rVV10 gives SnCdSe2 [P63mc] (remark: without LO-TO splitting) a maximum zone-center phonon frequency (no LO-TO splitting) of 204 cm⁻¹.

PET-MAD-S 1.6 (machine-learned potential) gives SnZn3Se2STe [Cm] (remark: without LO-TO splitting) a maximum zone-center phonon frequency (no LO-TO splitting) of 293 cm⁻¹.